PBEsol gives grain-boundary Ni in fcc Cu (Σ17 symmetric tilt, (410) plane, [001] axis) (one solute atom per 0.79 nm²) (remark: the same calculation in r2SCAN missed its lab check) a ΔE_seg for the most stable segregation site, bulk Cu substitutional reference (negative = attractive) of 0.01 eV.